{"formula": "SiClOCH3(ads) → CH3O(ads) + SiCl(ads) on HfSi(210) (Si termination, cell axes b < c < a)", "xc": "harmonic transition-state theory on rev-vdW-DF2", "remark": "this method missed its lab check on barriers", "log10 kf(200 °C) in s⁻¹": 7.3, "log10 kf(300 °C) in s⁻¹": 8.3, "log10 kf(400 °C) in s⁻¹": 9.1, "log₁₀(k_−1/s⁻¹), reverse step, per site with θ = 1 for each reacting adsorbate, T = 300 °C": 7.4}
{"formula": "reaction Ru(acac)3* → Ru(CH3C(O)CC(CH3)O)(acac)2* + H* on Al-terminated RuAl(100) precovered with 2.5 CH3 per nm²", "case": "1.61 nm² cell, acac: acetylacetonate", "xc": "harmonic transition-state theory on rev-vdW-DF2", "remark": "this method missed its lab check on clean surfaces' barriers; may be too fast, as any rise to the separated fragments isn't counted", "log10 kf(200 °C) in s⁻¹": -8.6, "log10 kf(300 °C) in s⁻¹": -4.9, "log10 kf(400 °C) in s⁻¹": -2.3}
{"formula": "surface reaction cyclo[CH2CHCHCH2CHCHCHCH](ads) → cyclo[CH2CHCHCHCHCHCHCH](ads) + H(ads) on Rh(100)", "xc": "harmonic transition-state theory on rev-vdW-DF2", "remark": "this method missed its lab check on barriers", "log10 kf(200 °C) in s⁻¹": 7.3, "log10 kf(300 °C) in s⁻¹": 8.3, "log10 kf(400 °C) in s⁻¹": 9.0, "log₁₀(k_−1/s⁻¹), reverse step, per site with θ = 1 for each reacting adsorbate, T = 300 °C": 2.9, "log10 γ at 300 °C, γ = reaction probability per gas-surface collision": 0.0}
{"formula": "reaction Mo(CH2CHCH2)Cp(CO)2* + O* → Mo(CH2CHCH2)(CO)2* + cyclo[CH(O)CHCHCHCH]* on Mo(111)", "xc": "harmonic transition-state theory on RPBE//rev-vdW-DF2", "remark": "the barrier may be far too high, as the path may not begin at the reactant's lowest pose; only an estimate, as no saddle converged", "200 °C forward rate constant per site at unit coverages, log10(k/s⁻¹)": -5.8, "300 °C forward rate constant per site at unit coverages, log10(k/s⁻¹)": -2.3, "400 °C forward rate constant per site at unit coverages, log10(k/s⁻¹)": 0.1, "log₁₀(k_−1/s⁻¹), reverse step, per site with θ = 1 for each reacting adsorbate, T = 300 °C": -0.1}
{"formula": "SiH(a) → H(a) + Si(a) dissociation step on the Ir(100) facet", "xc": "harmonic transition-state theory on optB88-vdW//rev-vdW-DF2", "remark": "the same calculation in rev-vdW-DF2 missed its lab check on barriers", "log10 kf(200 °C) in s⁻¹": 4.8, "log10 kf(300 °C) in s⁻¹": 6.2, "log10 kf(400 °C) in s⁻¹": 7.3, "log₁₀(k_−1/s⁻¹), reverse step, per site with θ = 1 for each reacting adsorbate, T = 300 °C": 5.1}
{"formula": "surface reaction CHOH* → CH* + OH* on θ-phase CuAl2(101) (Al/Cu termination)", "xc": "harmonic transition-state theory on rev-vdW-DF2", "remark": "this method missed its lab check on barriers", "log10 kf(200 °C) in s⁻¹": 10.2, "log10 kf(300 °C) in s⁻¹": 10.8, "log10 kf(400 °C) in s⁻¹": 11.2, "log₁₀(k_−1/s⁻¹), reverse step, per site with θ = 1 for each reacting adsorbate, T = 300 °C": -2.2}
{"formula": "CH3CH(CH3)O(ads) → CH3CHCH3(ads) + O(ads) on C54-TiSi2(131) (Si/Ti termination, a < b < c)", "xc": "harmonic transition-state theory on rev-vdW-DF2", "remark": "this method missed its lab check on barriers", "log10 kf(200 °C) in s⁻¹": 3.0, "log10 kf(300 °C) in s⁻¹": 4.7, "log10 kf(400 °C) in s⁻¹": 6.0, "log₁₀(k_−1/s⁻¹), reverse step, per site with θ = 1 for each reacting adsorbate, T = 300 °C": -2.6}
{"formula": "reaction Hf(CH3O)(MeCp)2(NH)* + H* → Hf(MeCp)2(NH)* + CH3OH* on Hf/N-terminated HfN(100)", "xc": "harmonic transition-state theory on rev-vdW-DF2", "remark": "this method missed its lab check on barriers; a much lower path may exist; only an estimate, as no saddle converged", "200 °C forward rate constant per site at unit coverages, log10(k/s⁻¹)": -18.0, "300 °C forward rate constant per site at unit coverages, log10(k/s⁻¹)": -12.5, "400 °C forward rate constant per site at unit coverages, log10(k/s⁻¹)": -8.7}
{"formula": "H abstraction from N2H4* to give NH2NH* and H* on Ru(10-15) bearing 1.8 PhEt per nm²", "case": "1.69 nm² cell, PhEt: ethylbenzene", "xc": "harmonic transition-state theory on optB88-vdW//rev-vdW-DF2", "remark": "the same calculation in rev-vdW-DF2 missed its lab check on clean surfaces' barriers", "log10 kf(200 °C) in s⁻¹": 8.1, "log10 kf(300 °C) in s⁻¹": 9.0, "log10 kf(400 °C) in s⁻¹": 9.7, "log₁₀(k_−1/s⁻¹), reverse step, per site with θ = 1 for each reacting adsorbate, T = 300 °C": 1.4}
{"formula": "bond scission of adsorbed CH3N(C)CH2CNCH that gives CH3N(C)CH2CNC* and H* on cobalt (0001)", "xc": "harmonic transition-state theory on RPBE//rev-vdW-DF2", "log10 kf(200 °C) in s⁻¹": 11.2, "log10 kf(300 °C) in s⁻¹": 11.6, "log10 kf(400 °C) in s⁻¹": 11.9, "log₁₀(k_−1/s⁻¹), reverse step, per site with θ = 1 for each reacting adsorbate, T = 300 °C": 8.7}
{"formula": "elementary step MoO(OH)Br2* → MoOBr2* + OH* over Mo/Si-terminated MoSi2(110) (tetragonal phase)", "xc": "harmonic transition-state theory on r2SCAN+rVV10//rev-vdW-DF2", "remark": "the same calculation in rev-vdW-DF2 missed its lab check on barriers", "log10 kf(200 °C) in s⁻¹": 5.0, "log10 kf(300 °C) in s⁻¹": 6.3, "log10 kf(400 °C) in s⁻¹": 7.1, "log₁₀(k_−1/s⁻¹), reverse step, per site with θ = 1 for each reacting adsorbate, T = 300 °C": 6.9}
{"formula": "Rh(CH2CHCH2)(CO)2* → Rh(CH2CHCH)(CO)2* + H* on Si-terminated RhSi(011) (MnP type, b < a < c) with 20.2 Rh nm⁻² preadsorbed", "case": "supercell area of 1.58 nm²", "xc": "harmonic transition-state theory on optB88-vdW//rev-vdW-DF2", "remark": "the same calculation in rev-vdW-DF2 missed its lab check on clean surfaces' barriers; an adsorbed state may be short-lived; it may split as it lands; the barrier may be too high, as the path starts above the reactants' lowest state; may be too fast, as any rise to the separated fragments isn't counted", "log10 kf(200 °C) in s⁻¹": 5.0, "log10 kf(300 °C) in s⁻¹": 6.6, "log10 kf(400 °C) in s⁻¹": 7.7}
{"formula": "the reaction SiHCl3* → SiCl3* + H* on Si-terminated TaSi2(10-12) precovered with 7.9 Si per nm²", "case": "1.53 nm² cell", "xc": "harmonic transition-state theory on RPBE//rev-vdW-DF2", "remark": "the reactant is unbound in this method, so this means little", "log10 kf(200 °C) in s⁻¹": 1.4, "log10 kf(300 °C) in s⁻¹": 3.2, "log10 kf(400 °C) in s⁻¹": 4.5}
{"formula": "adsorbed Si3H8 → adsorbed SiH3SiH2SiH2 + adsorbed H on Co/Si-terminated CoSi(100) bearing 2.6 acac ligands per nm²", "case": "1.56 nm² cell, acac: acetylacetonate", "xc": "harmonic transition-state theory on rev-vdW-DF2", "remark": "this method missed its lab check on clean surfaces' barriers; an adsorbate has partly split; it may split as it lands", "log10 kf(200 °C) in s⁻¹": 7.6, "log10 kf(300 °C) in s⁻¹": 8.7, "log10 kf(400 °C) in s⁻¹": 9.4}
{"formula": "reaction AlH(CH3)2* → Al(CH3)2* + H* on Al/Sc-terminated Al3Sc(111) precovered with 2.5 (MeCp) per nm²", "case": "supercell area of 2.03 nm²", "xc": "harmonic transition-state theory on r2SCAN+rVV10//rev-vdW-DF2", "remark": "the same calculation in rev-vdW-DF2 missed its lab check on clean surfaces' barriers; the surface itself rearranges; the layer rearranges into a higher form than its reference, and a lower one may exist; may include a further rebuilding of the surface", "log10 kf(200 °C) in s⁻¹": 10.5, "log10 kf(300 °C) in s⁻¹": 10.9, "log10 kf(400 °C) in s⁻¹": 11.2, "log₁₀(k_−1/s⁻¹), reverse step, per site with θ = 1 for each reacting adsorbate, T = 300 °C": 9.2, "log10(reaction probability per collision from the gas) at 300 °C, site blocking by the layer ignored": 0.0}
{"formula": "the reaction CoH(PF3)2* → CoH(PF3)* + PF3* on Co/Si-terminated CoSi2(110)", "xc": "harmonic transition-state theory on rev-vdW-DF2", "remark": "this method missed its lab check on barriers", "log10 kf(200 °C) in s⁻¹": 5.6, "log10 kf(300 °C) in s⁻¹": 6.9, "log10 kf(400 °C) in s⁻¹": 7.8, "log₁₀(k_−1/s⁻¹), reverse step, per site with θ = 1 for each reacting adsorbate, T = 300 °C": -1.2}